Simulation summary

FeNiH (P4/mmm) / r²SCAN / ρ: 7.83 g/cc / energy relative to competing phases: 80 meV/atom / cohesive energy Ec: 3.87 eV/atom / electronic density of states at the Fermi level N(EF): 0.29 per eV per atom